Simulation summary

Calculations on PH3 adsorbed on amorphous Si2N2O with 1.7 NH2, 3.4 OH and 3.4 NH per nm² (coverage 0.85 per nm², intact) with r²SCAN+rVV10 (remark: one small patch, and a learned potential made the glass; the surface is metastable, as it has a lower form) yield a shortest nonbonded distance from adsorbate P to surface H of 2.81 Å and a largest change in P-H bond length on adsorption of -0.004 Å.